{"formula": "Al8Ag3Sr3", "sg": "Immm", "xc": "r²SCAN", "absorption of a small sphere in water (400 to 700 nm) [μm²/μm³]": 13, "absorption of a small sphere in water (700 to 1350 nm) [μm²/μm³]": 4.2}
{"formula": "Al4Ru5Sc", "sg": "P4/mmm", "xc": "r²SCAN", "absorption of a small sphere in water (400 to 700 nm) [μm²/μm³]": 22, "absorption of a small sphere in water (700 to 1350 nm) [μm²/μm³]": 5.0}
{"formula": "Li2AgSn2", "sg": "I41/amd", "xc": "r²SCAN", "absorption of a small sphere in water (400 to 700 nm) [μm²/μm³]": 14, "absorption of a small sphere in water (700 to 1350 nm) [μm²/μm³]": 10}
{"formula": "Sn3Pt4SrBa2", "sg": "P-4m2", "xc": "r²SCAN", "absorption of a small sphere in water (400 to 700 nm) [μm²/μm³]": 23, "absorption of a small sphere in water (700 to 1350 nm) [μm²/μm³]": 7.6}